First-principles data

Formula	System	Method	Remark	Result
interstitial oxygen in amorphous indium zinc oxide (In:Zn = 1:2)	at a site where it rests at charge 0 as a peroxide ion, with O bonded to Zn at 1.97 Å, In at 2.09 Å, and O bonded to Zn at 2.06 Å, Zn at 2.12 Å, Zn at 2.18 Å	DFT (r2SCAN)	a learned potential made the glass; not checked against measurements, and a related check on crystals missed; a single hole may be bound too weakly; one site in one model; a lower form of another sort isn't counted	U_eff -0.22 eV
intact O2 molecule in the interstitial space of amorphous In–Ga–Zn oxide (In/Ga/Zn = 1/1/4)	site next to a void, relaxing at q = 0 to triplet O2 with one O–Zn bond of 2.38 Å and no metal bond on the other O	DD-PBE0	a learned potential made the glass; not checked against measurements, and a related check on crystals missed; one site in one model	U_eff 0.26 eV
interstitial O in amorphous InGaZnO4 of low density (5.53 g/cm³)	at a site where it rests at charge 0 as a peroxide ion, with O bonded to Ga at 1.87 Å, Zn at 1.95 Å, and O bonded to Zn at 1.96 Å, Zn at 2.19 Å	HISS	a learned potential made the glass; not checked against measurements, and a related check on crystals missed; a single hole may be bound too weakly; one site in one model; includes a lasting rearrangement of the glass	U_eff 0.50 eV
a Si dangling bond (backed by three C) near the interface of nitrided SiO2 on the polar faces of 4H-SiC	0.7 Å into the 4H-SiC from interface 1, the Si face, (0001), of 4H-SiC against nitrided SiO2	HISS	one site in one model; the same calculation in HSE06 failed its lab check	effective correlation energy U_eff at charge state 0 1.49 eV
one N atom replacing one O atom in amorphous In-Ga-Zn oxide (In:Ga:Zn atomic ratio 4:1:1)	in place of an O atom that had two Ga neighbors at 1.85 and 1.87 Å and one In neighbor at 2.13 Å	hybrid DFT (HSE06)	a learned potential made the glass; not checked against measurements, and a related check on crystals missed; a single hole may be bound too weakly; one site in one model	U_eff 0.79 eV
interstitial O in amorphous In-Ga-Zn-O with an In:Ga:Zn atomic ratio of 1:3:2	at a site where it rests at charge 0 as a peroxide ion, with O bonded to Zn at 1.98 Å, Zn at 2.07 Å, and O bonded to Ga at 1.85 Å, Ga at 2.13 Å	DFT (r2SCAN)	a learned potential made the glass; not checked against measurements, and a related check on crystals missed; a single hole may be bound too weakly; one site in one model; includes a lasting rearrangement of the glass	U_eff 0.15 eV
O vacancy near the interface of the (001) face of monoclinic HfO2 on amorphous SiO2	d = 0.6 Å from interface 1 into a-SiO2, first shell 1 Hf / 1 Si	TASK	one site in one model; the same calculation in HSE06 missed its lab check	effective correlation energy U_eff at charge state +1 -1.64 eV; effective correlation energy U_eff at charge state 0 2.07 eV; effective correlation energy U_eff at charge state -1 0.90 eV
N on O's site in amorphous In-Ga-Zn oxide (In:Ga:Zn = 3:1:2)	at an O site originally bonded to In at 2.08 Å, In at 2.16 Å, In at 2.20 Å, In at 2.28 Å	DFT (r2SCAN)	a learned potential made the glass; not checked against measurements, and a related check on crystals missed; a single hole may be bound too weakly; one site in one model	U_eff 0.27 eV
an O vacancy near the interface of HfO2 on Si(001)	2.6 Å into the amorphous HfO2 from interface 2, the lower (001) face of Si against HfO2, at a site bonded to 3 Hf	HISS	one site in one model; a lower structure may be missing; the same calculation in HSE06 missed its lab check	effective correlation energy U_eff at charge state +1 0.41 eV
one N atom replacing one O atom in amorphous In-Ga-Zn oxide (In:Ga:Zn atomic ratio 3:1:1)	averaged across sites	HSE06 (relaxed in HSE06)	a learned potential made the glass; not checked against measurements, and a related check on crystals missed	U_eff -0.08 eV
interstitial O in amorphous In-Ga-Zn-O with an In:Ga:Zn atomic ratio of 2:1:1	peroxide configuration when the defect charge is 0, one O coordinated by Ga (2.01 Å) and In (2.18 Å), the other by three In (2.20, 2.21, 2.60 Å)	hybrid DFT (HSE06)	a learned potential made the glass; not checked against measurements, and a related check on crystals missed; a single hole may be bound too weakly; one site in one model	U_eff -0.51 eV
interstitial oxygen in amorphous gallium zinc oxide (Ga:Zn = 1:1)	site relaxing to an O–O peroxide dimer in the 0 charge state, with neighbors Ga at 1.88 Å and Zn at 1.99 Å on one end, two Zn at 1.98 and 1.98 Å on the other	DD-PBE0	a learned potential made the glass; not checked against measurements, and a related check on crystals missed; a single hole may be bound too weakly; one site in one model	U_eff -0.69 eV
peroxide defect formed by hole self-trapping (charge state +2) in amorphous In-Ga-Zn-O (In:Ga:Zn = 2:1:2)	on atoms within a few Å of an O site at the top of the valence band, originally bonded to Ga at 1.90 Å, Zn at 1.94 Å, Zn at 2.04 Å, In at 2.11 Å	DFT (r2SCAN)	a learned potential made the glass; not checked against measurements, and a related check on crystals missed; a single hole may be bound too weakly; one site in one model; includes a lasting rearrangement of the glass; the holes would rather be in the valence band	U_eff 0.12 eV
self-trapped holes (a peroxide at charge +2) in amorphous Ga-Zn oxide (Ga:Zn = 2:1)	on atoms within a few Å of an O site at the top of the valence band, originally bonded to Ga at 1.86 Å, Zn at 1.88 Å, Zn at 2.00 Å	DD-PBE0	a learned potential made the glass; not checked against measurements, and a related check on crystals missed; a single hole may be bound too weakly; one site in one model; includes a lasting rearrangement of the glass; a lower form of another sort isn't counted	U_eff -0.22 eV
an O vacancy near the interface of amorphous ZrO2 on amorphous Al2O3	2.0 Å into the amorphous Al2O3 from interface 2, at a site bonded to 3 Al + 1 Zr	hybrid DFT (HSE06)	one site in one model; includes a wider rearrangement of the stack; not converged with the cell's size; a lower structure may be missing; this method missed its lab check	effective correlation energy U_eff at charge state +1 -1.18 eV
interstitial O in amorphous In-Ga oxide (In:Ga = 3:1)	at a site where it rests at charge 0 as a peroxide ion, with O bonded to Ga at 1.95 Å, In at 2.22 Å, and O bonded to Ga at 1.93 Å, In at 2.33 Å	hybrid DFT (HSE06)	a learned potential made the glass; not checked against measurements, and a related check on crystals missed; a single hole may be bound too weakly; one site in one model	U_eff -0.80 eV